Simulation summary

Calculations on P on W's site in amorphous W2C (mean over sites) with RPBE on r2SCAN geometries (remark: not checked against measurements; a learned potential made the glass; only 2 sites gave a value; sites were chosen for an easy hop of the host's atom) yield a vacancy binding energy, Eb, with a neighbouring W vacancy (positive if attractive) of -0.66 eV.
Calculations on SiH4 adsorbed on Si-terminated NiSi2(111) precovered with 15.6 Si per nm² (1.15 nm² cell) with rev-vdW-DF2 yield an adsorbate Si–H bond length of 1.49 Å.